Calculated properties

Within r2SCAN, In<sub>2</sub>CaCl<sub>4</sub> [#12] (remark: doubtful) is found to have a hole mass (harmonic mean over directions) of 1.836 m_e. PtBa<sub>2</sub>Se [#123] was studied in PBEsol, where its hole mass (harmonic mean over directions) equals 0.274 m_e, its shear modulus (Hill average) equals 20.96 GPa, its Young's modulus (Hill average) equals 53.73 GPa, its elastic constant C11 equals 66.69 GPa and its elastic constant C12 equals 42.59 GPa. HgGaAlS3Se [P1] was studied in LDA, where its transverse speed of sound in a polycrystal equals 2.195 km/s and its elastic Debye temperature equals 259.2 K. Within PBEsol, Cd4SSeTe2 [P-42m, tetragonal] (remark: doubtful) is found to have a mean lattice thermal conductivity at 300 K of 3.784 W/(m K), a lattice thermal conductivity across the c axis at 300 K of 3.894 W/(m K), a lattice thermal conductivity along the c axis at 300 K of 3.566 W/(m K) and a mean lattice thermal conductivity at 300 K with a single isotope of each element of 3.829 W/(m K). Within SG4, Ga<sub>4</sub>BaSi<sub>3</sub> [#123] (fixed BaGa<sub>4</sub>Al<sub>3</sub> cell) is found to have a density of states within about 0.2 eV of the Fermi level of 0.348 states/eV per atom. Al<sub>4</sub>Co<sub>6</sub>NbTa [#139] (-2.25% equibiaxial strain in (001)) was studied in r2SCAN, where its volume equals 11.8 Å³ per atom. Al<sub>2</sub>B<sub>3</sub>As<sub>3</sub>Sb<sub>2</sub> [#44] was studied in r2SCAN, where its lattice constant a equals 3.706 Å, its lattice constant b equals 3.758 Å, its lattice constant c equals 27.54 Å, its density equals 4.803 g/cm³, its mean distance to the nearest neighbour equals 2.247 Å and its shortest distance from Al to its first shell of neighbours equals 2.411 Å. Within OFR2, Al<sub>2</sub>AgTa [#123] is found to have a volume of 16.1 Å³ per atom.